First-principles data

Crystal  Case  Theory  Remark  Reaction energy ΔE for taking up the ligand [eV]
bare amorphous Al2O3  reaction Al(Me2amd)2* + H(Me2amd)(g) → Al(Me2amd)3* + H* (on O) (Me2amd = N,N'-dimethylacetamidinate) at a top Al atom (originally bonded to 3 O), 1.11 nm² cell  rev-vdW-DF2//r2SCAN+rVV10  not checked against measurements; a state may be metastable; crowded by its periodic images; one patch of a glass that a learned potential made  -0.52
ZrF4 in amorphous form  reaction ZrCl3* + F* + HCl(g) → ZrCl4* + HF(g) at a top Zr atom (originally bonded to 6 F), 1.39 nm² cell  RPBE//r2SCAN+rVV10  not checked against measurements; a state may be metastable; one site of one small amorphous model  0.88
pristine β-Ga2O3(010)  reaction Ga(acnac)2* + Hacnac(g) → Ga(acnac)3* + H* (on O) (acnac = 4-iminopent-2-en-2-olate) at a top Ga atom (originally bonded to 3 O), 1.37 nm² cell  HSE06-D3(BJ)//r2SCAN+rVV10  not checked against measurements; a state may be metastable; crowded by its periodic images; the surface is metastable, as it has a lower form  -0.87
alpha-AlF3 (01-12) slab with one surplus AlF3 formula unit on the surface  reaction Al* + F* + SiBr4(g) → AlBr* + SiFBr3(g) at the added Al atom (originally bonded to 5 F), 1.92 nm² cell  rev-vdW-DF2//r2SCAN+rVV10  not checked against measurements  -0.12
a-HfO2 with 6.7 F/nm²  reaction HfH2* + F* + SiH4(g) → HfH3* + SiH3F(g) at a top Hf atom (originally bonded to 5 F and 1 O), 1.19 nm² cell  HSE06-D3(BJ)//r2SCAN+rVV10  not checked against measurements; one patch of a glass that a learned potential made; the surface is metastable, as it has a lower form  0.87
HfF4(100) plus one HfF4 unit  reaction Hf* + NH3(g) → Hf(NH3)* at the added Hf atom (originally bonded to 6 F), 1.52 nm² cell  r2SCAN+rVV10  not checked against measurements  -1.75
surface-fluorinated wurtzite ZnO(10-10), θ(F) = 11.9 nm⁻²  reaction Zn(CH3)* + F* + CH4(g) → Zn(CH3)2* + HF(g) at a top Zn atom (originally bonded to 4 F and 1 O), 1.34 nm² cell  rev-vdW-DF2//r2SCAN+rVV10  not checked against measurements; a state may be metastable; the surface is metastable, as it has a lower form  1.76
(100) surface of HfF4  reaction HfBr2* + F* + HBr(g) → HfBr3* + HF(g) at a top Hf atom (originally bonded to 6 F), 1.52 nm² cell  rev-vdW-DF2//r2SCAN+rVV10  not checked against measurements; a state may be metastable  0.67
fivefold site of GaF3(01-12)  reaction GaCl2* + F* + HCl(g) → GaCl3* + HF(g) at a top Ga atom (originally bonded to 5 F), 2.01 nm² cell  r2SCAN+rVV10  not checked against measurements; a state may be metastable  0.74
CuO (111) surface, no adsorbates  reaction Cu(acac)* + Hacac(g) → Cu(acac)2* + H* (on O) at a top Cu atom (originally bonded to 3 O), 1.39 nm² cell  rev-vdW-DF2//r2SCAN+rVV10  not checked against measurements; a state may be metastable; crowded by its periodic images; its electronic state is in doubt; r2SCAN+rVV10 distorts this crystal's cell  -0.58
sixfold-coordinated site on ScF3(100)  reaction Sc(CH3)2* + F* + Al(CH3)3(g) → Sc(CH3)3* + AlF(CH3)2(g) at a top Sc atom (originally bonded to 6 F), 1.62 nm² cell  RPBE//r2SCAN+rVV10  not checked against measurements  1.23